DFT results

[DFT-LDA] HfZrFe2Cu (Cc) (remark: doubtful: it includes the strain energy of another functional's geometry): excess enthalpy over a mechanical mixture of C2/c Zr2Fe2Cu and C2/c Hf2Fe2Cu = 1.977 meV atom⁻¹